crystal, system, functional, remark, principal value of A(⁶⁹Ga) closest to zero [MHz], ⁶⁹Ga A-tensor eigenvalue of intermediate magnitude [MHz], principal value of A(⁶⁹Ga) with the greatest magnitude [MHz]
wurtzite gallium mononitride, "Sc–vacancy defect pair (Sc_Ga–V_N), charge +2, spin 1/2, about Cs symmetry, nucleus: Ga with 4 N at 1.93 to 2.04 Å, 5.13 Å from the atom with the most spin", HSE06, "rough, as it's sensitive to the k-mesh; the isotropic part lacks core polarization", 16.4, 16.5, 21.0